[MACE-MPA-0+D3(BJ) (machine-learned potential)] InAl2P3 [R3], neutral P vacancy (site 4 of 4), 48-atom cell, from the pure elements: energy of formation = 3.00 eV
[DFT-PBEsol] (001)-oriented B-Ta2O5 surface, 5.4 Å film: VBM depth below vacuum = 7.51 eV
[r²SCAN-L] Cr2FeS4 [#12]: D(E) averaged from about 0.2 eV below to about 0.2 eV above EF = 0.625 states/eV per atom
[r²SCAN+D3(BJ)] GaInAl2Te2Se2 [#6]: E_form = -0.55 eV atom⁻¹
[DFT-PBEsol] AgAuS2 [C2/m], (010) surface, 5.4 Å film: work function Φ = 5.20 eV
[WC] CuNO3 [#167], silver on the copper site (Ag(Cu)), 1 in 8 (remark: doubtful: it includes the strain energy of another functional's geometry): energy of substitution = 0.44 eV
[hybrid DFT (HSE06)] Cs2Te3 [#71]: theoretical largest energy gap near the Fermi level = 1.290 eV, theoretical energy gap between occupied and unoccupied states = 1.290 eV
[hybrid DFT (HSE06)] Zn2SnO4 [Cmmm], (110) surface, 14.4 Å film: surface energy σ = 0.45 J m-2